First-principles data

Formula & Space group & System & Method & Calculated minimum direct band gap [eV] \\
\hline
ordered In0.25Al0.75As0.5Sb0.5 & R3m & (11-20) slab, 4.3 Å thin film & HSE06 & 2.341 \\